Simulation summary

With HSE06 on r2SCAN geometries, we obtain for a Zn atom (bonded to 5 O; 2.27 Å from the defect) at interstitial H (charge +1; as a hydroxyl; nearest metals Zn at 2.3 Å, In at 2.7 Å, In at 2.7 Å, In at 2.8 Å and Zn at 3.0 Å) in melt-quenched amorphous InGaZnO$_4$ (quench rate 3 K/ps) (remark: such values missed their lab check; a learned potential made the glass) a C_Q(⁶⁷Zn) of -20.2 MHz.

Calculations on the gas-phase DEA reaction CH$_2$FCF$_3$ + e⁻ → CF$_3$CH$_2$ + F⁻ (parent molecule: 1,1,1,2-tetrafluoroethane) with CCSD(T)//ωB97X-D3(BJ) (remark: not checked against measurements) yield a 0 K thermochemical threshold energy of 1.34 eV.

Calculations on the initial uptake of MoCl5 after the inhibitor hexafluoroacetylacetone (enol) (100 Pa; a full layer wherever it stays) on clean W(110) vs. a-Si$_3$N$_4$ bearing 4.3 NH$_2$/nm² and 4.3 NH/nm² (precursor partial pressure 10 Pa) with transition-state theory on optB88-vdW//r2SCAN+rVV10 (no better than guessing on published processes) (remark: r2SCAN+rVV10 missed its lab check on sticking probabilities; first steps on ideal surfaces, not a film's selectivity; one patch of a glass that a learned potential made; the slab has a lower form; this approach missed its lab check on selectivity; uptake on Si3N4 is rough; uptake on W(110) may be too high) yield a log10 uptake rate on W(110) minus log10 uptake rate on Si$_3$N$_4$ at 250 °C of 11.0.

Calculations on a nearest-neighbor $\mathrm{V_{N}}$–$\mathrm{C_{N}}$ pair in orthorhombic Si$_2$N$_2$O (space group Cmc2$_1$) (charge -1, spin 1/2, about C1 symmetry, nucleus: N with 3 Si at 1.69 to 1.74 Å, 1.72 Å from the atom with the most spin) with DFT-HSE06 yield a p-orbital spin population in the atom's PAW sphere of 0.019 electrons.